Calculations on the (21-31) OsPt7BeSi3 surface [R3m] with DFT-r2SCAN yield a surface formation energy of 2.01 J m⁻².
With DFT-r2SCAN, we obtain for the (110) Ni3CuGe6 surface [I4/mmm] (treated as non-magnetic) a surface formation energy of 0.78 J m⁻².
With r²SCAN+rVV10, we obtain for the (001) SrCu2SnGeTe4 surface [Cm] a surface formation energy of 0.39 J m⁻².
Calculations on the (10-2) Bi2Cu3PdO7 surface [P2/m] with DFT-r2SCAN (remark: may be polar) yield a surface formation energy of 0.76 J m⁻².
Calculations on the (101) KBa2Bi2O7 surface [I4/mmm] with DFT-r2SCAN yield a surface formation energy of 0.62 J m⁻².
Calculations on the (110) Be2GeS4 surface [I-4] with r²SCAN+rVV10 yield a surface formation energy of 0.88 J m⁻².
With DFT-r2SCAN, we obtain for the (101) BaHfTe3 surface [Pnma] (remark: may be polar) a surface formation energy of 0.52 J m⁻².
Calculations on the (100) molybdenum(III) oxide surface [Pbcn] with r²SCAN+U yield a surface formation energy of 1.47 J m⁻².
Calculations on the (0001) surface of MgSi10C10 [R3m] with DFT-r2SCAN (remark: may be polar) yield a surface formation energy of 1.85 J m⁻².
Calculations on the (10-11) silver indium sulfide surface [R-3m] with DFT-r2SCAN (remark: may be polar) yield a surface formation energy of 0.49 J m⁻².
With r²SCAN+U, we obtain for the (100) GdNiO2 surface [C2/m] a surface formation energy of 0.71 J m⁻².
Calculations on the (001) Bi2O2ICl surface [P4/nmm] with r²SCAN+rVV10 yield a surface formation energy of 0.14 J m⁻².
Calculations on the (100) SnW2O8 surface [P2/c] with DFT-r2SCAN yield a surface formation energy of 0.45 J m⁻².
Calculations on the (110) Th10Sn3O26 surface [P2/c] with DFT-r2SCAN yield a surface formation energy of 1.79 J m⁻².
Calculations on the (100) CaTa3ON5 surface [Ama2] with DFT-r2SCAN yield a surface formation energy of 1.25 J m⁻².
With r²SCAN+rVV10, we obtain for the (102) thallium dilead pentabromide surface [I4/mcm] a surface formation energy of 0.28 J m⁻².